First-principles data

TaWSe2Te2 [#187], +1.5% biaxial strain in the (0001) plane | r2SCAN+rVV10 | DOS near EF (about ±0.2 eV) 0.740 states/eV per atom
Fe2PtNi2 [R-3m], on the lattice of Fe2CoNi2 | PBEsol | DOS near EF (about ±0.2 eV) 0.886 states/eV per atom | spin polarisation in the vicinity of the Fermi level -18.83 % | maximum site-projected spin moment 2.448 Bohr magnetons
theta-tantalum nitride [#187], +1.5% biaxial strain in the (0001) plane | PBEsol | DOS near EF (about ±0.2 eV) 0.038 states/eV per atom | strain energy Es 11.94 meV per atom | avg. in-plane stress (+ = tension) 11.74 GPa
YLi3 [Fm-3m] | PW91 | DOS near EF (about ±0.2 eV) 1.217 states/eV per atom | ⟨vF⟩ 2.763 10⁵ m/s | elastic constant C11 15.69 GPa | elastic constant C12 23.90 GPa | elastic constant C44 1.69 GPa